Simulation summary

Sn₂SSeTe₂ in P2 by GGA-PBEsol => lattice constant a 4.743 Å, lattice constant b 6.300 Å, lattice constant c 12.23 Å, density 5.490 g/cm³, mean distance to the nearest neighbour 2.622 Å, β of the conventional cell 92.25 °
ThSeF₂ in Pmmn by DD-r2SCANH => computed smallest direct gap 3.872 eV